{"formula": "PbMnI4", "sg": "C2/m", "xc": "r²SCAN+U+rVV10", "cell volume per atom [Å³ per atom]": 38.5}
{"formula": "Sr2Ag3Al4Si", "sg": "P-4m2", "xc": "r²SCAN", "position of the reflectivity dip [nm]": 460, "dip reflectivity R_dip [%]": 49}
{"formula": "strontium palladium silicide (SrPd₂Si₂)", "sg": "Fddd, orthorhombic", "xc": "r²SCAN", "density of states at the Fermi level [per eV per atom]": 0.50}
{"formula": "RbNaTeBr₆", "sg": "P312, trigonal", "xc": "r²SCAN+rVV10", "absolute value of the nuclear quadrupole coupling constant of bromine [MHz]": 291, "highest Br NQR frequency [MHz]": 146}